First-principles data

compound; symmetry; case; method; remark; result; measured
ordered In0.25Al0.75As0.25Sb0.75; R3m, no. 160; -; DFT (PBEsol); -; wavenumber of the lowest-lying optical phonon at the Brillouin zone centre (negative if imaginary) 36.69 cm^-1; -
Ni2CuSn; P6_3/mmc, no. 194; -; BEEF-vdW; -; mean density of states in a window of roughly ±0.2 eV centred on E_F 0.645 states/eV per atom; -
AgHg2GaTe4; I-42m, no. 121; -; r2SCAN0; -; theoretical minimum direct band gap 1.420 eV; -
LuMoO4Cl; P-1; +2% biaxial strain in the (001) plane; optPBE-vdW; -; theoretical minimum direct band gap 2.922 eV; -
ordered Sc0.75Al0.25N; I4/mmm, no. 139; biaxial ε_∥ = +1%, (001) plane; vdW-DF-cx; -; "E(ε) − E(0) 2.676 meV/atom; half-trace of the in-plane stress tensor (compression negative) 4.200 GPa"; -
Ag2Se; P212121; -; DFT (PBEsol); -; "G_VRH 15.67 GPa; Hill-averaged Young's modulus 43.87 GPa; ν_VRH 0.399; polycrystalline longitudinal sound velocity 3.304 km s⁻¹; aggregate shear-wave velocity V_S 1.353 km s⁻¹; Debye temperature Θ_D from the average sound velocity 170.7 K"; Debye temperature = 141 K (298 K)
In2TiF6; C2/m, no. 12; -; optB88-vdW; doubtful: it relaxed to a cell whose proportions differ from the given one's by over 8%; wavenumber of the lowest-lying optical phonon at the Brillouin zone centre (negative if imaginary) -36.69 cm^-1; -
In2AlP2As; P3m1, no. 156; under biaxial strain of -4.5% in the (0001) plane, other dimensions fixed; r2SCAN meta-GGA; -; theoretical E_gap 1.48 eV; -
Cd4Hg2S4TeSe; P1, no. 1; -; DFT-LDA; -; heat of formation -0.46 eV atom⁻¹; -
Ca2BN2Br; R-3m, no. 166; -; DFT-LDA; -; theoretical minimum direct band gap 3.586 eV; -
LaAu5; P4/mmm, no. 123; -; DFT (PBEsol); -; "bulk resistivity × MFP, basal plane 16.54 10⁻¹⁶ Ω m²; ρ × λ parallel to the c axis 14.48 10⁻¹⁶ Ω m²; ν_VRH 0.399"; -
CdPbTeO6; P312, no. 149; -; r2SCAN meta-GGA; doubtful; hole effective mass (harmonic mean over directions) 1.425 m_0; -
CdHgZnSe3; P3m1, no. 156; -; HSE06 hybrid DFT; -; theoretical minimum direct band gap 0.914 eV; -
Mg3CuAl3Si2; P-62m, no. 189; -; r2SCAN meta-GGA; -; heat of formation -0.14 eV atom⁻¹; -
wurtzite AlN; P63mc; +3.38% shear strain between [0001] and [11-20]; r2SCAN meta-GGA; -; static dielectric constant ε_0 8.2; unstrained AlN (2H, P63mc): static permittivity = 8.5
V2MoCr; F-43m, no. 216; biaxial ε_∥ = -1.5%, (001) plane; MS1; -; theoretical E_gap 0.00 eV; -
RbLaTl2Br6; R3, no. 146; -; MACE-MPA-0 (machine-learned potential); -; heat of formation -1.68 eV atom⁻¹; -
ordered Cd0.4Zn0.6S0.6Se0.4; Imm2, no. 44; biaxial ε_∥ = +3%, (010) plane; MACE-MPA-0+D3(BJ) (machine-learned potential); -; mean atomic volume 23.8 Å3/atom; -
InGa5P6; R3, no. 146; -; PBEsol+D3(BJ); -; mean atomic volume 20.3 Å3/atom; -
ordered Ba2Sb0.25As0.75; Amm2, no. 38; -; DFT (PBEsol); -; heat of formation -0.88 eV atom⁻¹; -
Sr2AuN; R-3m, no. 166; -; DFT (PBEsol); -; heat of formation -0.64 eV atom⁻¹; -
Cu6SnWSe4S4; Imm2, no. 44; -; DFT-LDA; doubtful: it includes the strain energy of another functional's geometry; heat of formation -0.37 eV atom⁻¹; -
Sr2P2O2S3; C2/m, no. 12; -; HSE06 hybrid DFT; -; "ρ_calc 3.452 g/cc; average nearest-neighbor distance 2.095 angstrom; length of lattice vector a 12.88 angstrom; b 3.701 angstrom; length of lattice vector c 9.350 angstrom; ∠(a, c) of the conventional cell 128.0 °"; -
ordered Ba0.25Ca0.75Se; P4/mmm, no. 123; -; DFT (PBEsol); -; Debye temperature Θ_D from the average sound velocity 285.1 K; -
cadmium indium sulfide (CdIn2S4); I-42m, no. 121; +1.5% shear, axes [001] and [100]; r2SCAN meta-GGA; -; "E(ε) − E(0) 0.386 meV/atom; shear stress component 0.319 GPa"; -
Hg2Zn3S2Te3; R3m; -0.5% biaxial strain in the (10-10) plane; r2SCAN meta-GGA; -; "length of lattice vector a 4.271 angstrom; length of lattice vector c 52.09 angstrom; ρ_calc 6.355 g/cc; average nearest-neighbor distance 2.500 angstrom; shortest Te–X distance (X in the first shell) 2.621 angstrom; largest Te–ligand distance in the first coordination shell 2.800 angstrom"; -
BaRh2Sb2; I4/mmm; -; HSE06 hybrid DFT; -; "elastic stiffness coefficient c33 73.07 GPa; elastic stiffness coefficient c44 37.54 GPa; ν_VRH 0.282; polycrystalline longitudinal sound velocity 3.778 km s⁻¹; aggregate shear-wave velocity V_S 2.080 km s⁻¹; Debye temperature Θ_D from the average sound velocity 237.7 K"; -
MgLa3Y2; P4/mmm, no. 123; -; PBEsol+SOC; -; mean density of states in a window of roughly ±0.2 eV centred on E_F 1.411 states/eV per atom; -
K3BrCl2F6; C2/m, no. 12; -; DFT (PBEsol); -; m_e* 1.32 m_0; -
ZrTaSi; I4/mmm, no. 139; -; DFT (PBEsol); -; compression modulus 166 GPa; -
MgBeGe2P4; I-4, no. 82; biaxial ε_∥ = -2%, (110) plane; DFT (PBEsol); -; mean atomic volume 19.0 Å3/atom; -
Ag2CdPbS2Se2; Fmm2, no. 42; +3.6% shear, axes [100] and [010]; r2SCAN meta-GGA; -; "mean density of states in a window of roughly ±0.2 eV centred on E_F 0.090 states/eV per atom; E(ε) − E(0) 0.670 meV/atom; shear stress component 0.220 GPa"; -